SiO₂(101) (α-cristobalite, 4.9 single silanols/nm²), reaction O-InMe2* + OH → O-InMe(OH)* + Me (ligand's substitution by a radical; following O-H* + InMe3 → O-InMe2* + CH4; the grafted In is bonded to one O and one OH of the surface), 1.63 nm² cell
functional: HSE06-D3(BJ)//r2SCAN+rVV10 with a ωB97M-V cluster correction
remark: not checked against measurements
E(separated products) − E(separated reactants): -1.27 eV
E(adsorbed products before desorption) − E(separated reactants): -1.54 eV
desorption energy of the gaseous byproduct: 0.27 eV

otherwise H-covered Si(110), reaction F* + H* → HF(g) (recombinative desorption) at two top atoms that face each other across a trough (Si-F and Si-H), 1.25 nm² cell
functional: HSE06-D3(BJ)//r2SCAN+rVV10 with a ωB97M-V cluster correction
remark: not checked against measurements
pre-desorption reaction energy (to adsorbed products): 3.30 eV

elementary step CH₃CH₂CH* → CH₃CH₂C* + H* on the Al/Cu-terminated η2-CuAl(001) surface, with cell axes ordered b < c < a
functional: rev-vdW-DF2
remark: not checked against measurements
reaction energy relative to isolated adsorbed species, without coadsorbate interactions: 0.55 eV

cyclo[C(CH(CH₃)₂)CHCHC(CH₃)(O)CHCH](ads) + O(ads) → cyclo[C(C(CH₃)₂)CHCHC(CH₃)(O)CHCH](ads) + OH(ads) on Ru(101̄1)
functional: optB88-vdW//rev-vdW-DF2
remark: not checked against measurements
reaction energy relative to isolated adsorbed species, without coadsorbate interactions: 0.21 eV

the reaction Ta(CH3)3(NH2)Cl2* → Ta(CH3)3Cl2* + NH2* on N-terminated ε-TaN(10-11)
functional: rev-vdW-DF2
remark: this method puts whole depositions too far uphill; a bond is so stretched that an adsorbate may be little more than its pieces; a pose with a barely broken bond is lower
reaction energy relative to isolated adsorbed species, without coadsorbate interactions: -1.76 eV

amorphous As2Se3, reaction As-Se + H2 → As-H + H-Se of one molecule with one As-Se bond, mean over 3 typical bonds
functional: rev-vdW-DF2 on r2SCAN+rVV10 geometries
remark: the same calculation in r2SCAN+rVV10 missed its lab check on reaction energies; a learned potential made the glass; many such bonds gave no path; at some sites the attacked bond doesn't fully break
reaction energy relative to the gas-phase molecule and the pristine glass (negative = exothermic): 0.61 eV

reaction SiH2I2* → SiH2I* + I* on Si-terminated IrSi(011) (axes b < a < c) precovered with 8.3 I per nm², 1.57 nm² cell
functional: r2SCAN+rVV10//rev-vdW-DF2
remark: not checked against measurements; the layer rearranges into a higher form than its reference, and a lower one may exist; an adsorbed state may be short-lived
reaction energy relative to isolated adsorbed species, without coadsorbate interactions: 1.12 eV

fluorinated α-Al₂O₃ (0001) surface with an F coverage of 15.3 nm⁻², ligand transfer F* + CH3COCl → Cl* + CH3COF, which hands Cl to a top Al atom (originally bonded to 3 O and 3 F), 1.37 nm² cell
functional: r2SCAN+rVV10
remark: not checked against measurements; a surface atom is also pulled from its site; the product has a lower form
E_rxn, isolated reactants to isolated products: 2.70 eV
desorption energy of the product molecule: 0.55 eV

the reaction Hf(CH3)(NH2)Cp2* → Hf(CH3)Cp2* + NH2* on Hf/N-terminated HfN(100)
functional: r2SCAN+rVV10//rev-vdW-DF2
remark: this method puts whole depositions too far uphill
reaction energy relative to isolated adsorbed species, without coadsorbate interactions: 0.36 eV

diamond(111), with one H on each top C atom, etch step (*C)3CH + OH(g) → (*C)3C• + H2O(g) (OH• taking H), 0.88 nm² cell
functional: HSE06-D3(BJ)//r2SCAN+rVV10
remark: not checked against measurements
E_rxn, isolated reactants to isolated products: -0.81 eV
energy of reaction from the isolated reactants to the adsorbed products, without desorption: -1.11 eV
desorption energy of the product molecule: 0.30 eV

amorphous phase of Y₂Si₂O₇, reaction Y-O + NH3 → Y-NH2 + H-O of one molecule with one Y-O bond, at one 2.3 Å bond picked as typical, with the attacked Y bonded to 7 O, and the leaving O to 4 Y at angles of 98°, 105° and 125° to the bond
functional: r2SCAN+rVV10
remark: this method missed its lab check on reaction energies; a learned potential made the glass; other bonds change too; the search is unsure in glasses with a metal; the attacked bond doesn't fully break
reaction energy relative to the gas-phase molecule and the pristine glass (negative = exothermic): 0.81 eV

reaction SiH3Cl* → SiH3* + Cl* on Si-terminated PtSi(011) (axes b < a < c) precovered with 6.3 Cl per nm², 1.58 nm² cell
functional: RPBE//rev-vdW-DF2
remark: not checked against measurements; the layer rearranges into a higher form than its reference, and a lower one may exist; the surface itself rearranges
reaction energy relative to isolated adsorbed species, without coadsorbate interactions: 1.31 eV

the reaction SiH4* + Br* → SiH3* + HBr* on Si-terminated TaSi2(10-12) precovered with 7.9 Br per nm², 1.53 nm² cell
functional: rev-vdW-DF2
remark: not checked against measurements; the surface itself rearranges; it may split as it lands; the layer rearranges into a higher form than its reference, and a lower one may exist; an adsorbed state may be short-lived; the layer has a lower arrangement that the search missed; may include a further rebuilding of the surface
reaction energy relative to isolated adsorbed species, without coadsorbate interactions: 0.58 eV

Si₅₂N₅₆H₁₆ supercell representing Si-rich amorphous SiN:H with 13 at% H, reaction Si-N + HBr → Si-Br + H-N of one molecule with one Si-N bond, at one 1.78 Å bond picked for a low transition state, with the attacked Si bonded to 3 N and 1 Si, and the leaving N to 3 Si at angles of 103° and 113° to the bond
functional: r2SCAN on r2SCAN+rVV10 geometries
remark: the same calculation in r2SCAN+rVV10 missed its lab check on reaction energies; the glass is a bond-switching model; the attacked bond doesn't fully break
reaction energy relative to the gas-phase molecule and the pristine glass (negative = exothermic): -0.32 eV

the reaction Al(N(CH3)2)3* + CuCl* → Al(N(CH3)2)3Cl* + Cu* on Al/Cu-terminated θ-CuAl2(101)
functional: optB88-vdW//rev-vdW-DF2
remark: this method puts whole depositions too far uphill; the surface itself rearranges
reaction energy relative to isolated adsorbed species, without coadsorbate interactions: -0.16 eV

dissociation of adsorbed WCl₆ into adsorbed WCl₅ and Cl on W-covered, Si-terminated tetragonal WSi₂(112) (18.5 W nm⁻²), 1.24 nm² cell
functional: optB88-vdW//rev-vdW-DF2
remark: this method puts whole depositions too far uphill; an adsorbed state may be short-lived; it may split as it lands; the layer is metastable
reaction energy relative to isolated adsorbed species, without coadsorbate interactions: -4.52 eV

the reaction HCOOH* → COOH* + H* on Ir(211) precovered with 1.6 acac per nm², 1.82 nm² cell, acac: acetylacetonate
functional: optB88-vdW//rev-vdW-DF2
remark: not checked against measurements; the layer rearranges into a lower form than its reference; the layer has a lower arrangement that the search missed; the search may have missed a lower arrangement of the layer
reaction energy relative to isolated adsorbed species, without coadsorbate interactions: -1.11 eV

splitting of surface-bound SiH₂OH into surface-bound SiHOH and one hydrogen adatom on the molybdenum/silicon-terminated (110) face of tetragonal MoSi₂
functional: r2SCAN+rVV10//rev-vdW-DF2
remark: not checked against measurements
reaction energy relative to isolated adsorbed species, without coadsorbate interactions: -0.20 eV

Al(CH₃)Br* → AlBr* + CH₃* on D0₂₃ ZrAl₃(110) (Al-terminated)
functional: rev-vdW-DF2
remark: this method puts whole depositions too far uphill
reaction energy relative to isolated adsorbed species, without coadsorbate interactions: 0.43 eV

reaction SiH2Cl2* → SiHCl2* + H* on Si-terminated MnP-type RhSi(011) (axes b < a < c) precovered with 4.4 PF3 per nm², 1.58 nm² cell
functional: optB88-vdW//rev-vdW-DF2
remark: not checked against measurements
reaction energy relative to isolated adsorbed species, without coadsorbate interactions: 0.03 eV

surface reaction CH₂OH* → HCHO* + H* over ZrSi₂(021), Si-terminated, axes c < a < b
functional: rev-vdW-DF2
remark: not checked against measurements
reaction energy relative to isolated adsorbed species, without coadsorbate interactions: -0.42 eV

Ge(111):H (1 H per top Ge), etch step (*Ge)GeCl3 → *GeCl + GeCl2(g) (GeCl2 leaving; once the site has reacted with 2 HCl), 1.25 nm² cell
functional: RPBE//r2SCAN+rVV10
remark: r2SCAN+rVV10 missed its lab check on desorption; may include the relief of strain in an etched pit
ΔE_rxn (to separated products): -0.09 eV

the reaction CH2CCH* → CHCCH* + H* on N/Ti-terminated TiN(100)
functional: optB88-vdW//rev-vdW-DF2
remark: not checked against measurements
reaction energy relative to isolated adsorbed species, without coadsorbate interactions: 1.24 eV

bare ZrO₂(1̄11) (monoclinic), reaction Zr(NMe2)4 → Zr(NMe2)3* + NMe2* (dissociative adsorption), 1.33 nm² cell
functional: HSE06-D3(BJ)//r2SCAN+rVV10
remark: not checked against measurements; other bonds change too
ΔE_rxn (separated reactants → product): -3.25 eV

the reaction CH2N* → HCN* + H* on Al-terminated NiAl(100)
functional: rev-vdW-DF2
remark: not checked against measurements
reaction energy relative to isolated adsorbed species, without coadsorbate interactions: -0.22 eV

step RuCl₄(ad) + Al(ad) → RuCl₃(ad) + AlCl(ad) on the Al/Ru termination of RuAl(110)
functional: r2SCAN+rVV10//rev-vdW-DF2
remark: this method puts whole depositions too far uphill; the slab's lower magnetic state isn't used
reaction energy relative to isolated adsorbed species, without coadsorbate interactions: -0.06 eV

SiCl₃F* → SiCl₂F* + Cl* on the Ni/Si-terminated NiSi(010) surface (lattice parameters b < a < c)
functional: RPBE//rev-vdW-DF2
remark: not checked against measurements
reaction energy relative to isolated adsorbed species, without coadsorbate interactions: -0.73 eV

(110) surface of zinc-blende ZnS with a H₂S coverage of one per top Zn, one third of it dissociated into SH and H, etch step *Zn + *SH + HF(g) + H2O(g) → *Zn-F + H2O(g) + H2S(g) (HF turning SH into H2S, with H2O as the proton's relay), 1.22 nm² cell
functional: ωB97M-V//r2SCAN+rVV10
remark: not checked against measurements; the product is barely a minimum; the reference surface relaxed to a lower form
energy of reaction from the isolated reactants to the adsorbed products, without desorption: 0.20 eV

amorphous phase of HfAl₂O₅, reaction Al-O + H2 → Al-H + H-O of one molecule with one Al-O bond, mean over 3 typical bonds
functional: PBE0-D3(BJ) on r2SCAN+rVV10 geometries
remark: the same calculation in r2SCAN+rVV10 missed its lab check on reaction energies; a learned potential made the glass; the search is unsure in glasses with a metal; many such bonds gave no path; at some sites the attacked bond doesn't fully break
reaction energy relative to the gas-phase molecule and the pristine glass (negative = exothermic): 1.66 eV

the reaction HCOOH* → COOH* + H* on Rh(111) precovered with 1.9 (Cp) per nm², 1.57 nm² cell
functional: r2SCAN+rVV10//rev-vdW-DF2
remark: not checked against measurements; an adsorbed state may be short-lived; the slab's lower magnetic state isn't used
reaction energy relative to isolated adsorbed species, without coadsorbate interactions: -0.92 eV

the reaction SiClI2* → SiI2* + Cl* on Si-terminated HfSi(210) (axes b < c < a)
functional: rev-vdW-DF2
remark: not checked against measurements
reaction energy relative to isolated adsorbed species, without coadsorbate interactions: -0.45 eV

reaction MoH2Cp2* → MoH2(cyclo[CCHCHCHCH])(Cp)* + H* on Mo(110)
functional: optB88-vdW//rev-vdW-DF2
remark: this method puts whole depositions too far uphill; an adsorbate's ring lies on the surface, and has nearly left its metal
reaction energy relative to isolated adsorbed species, without coadsorbate interactions: -0.76 eV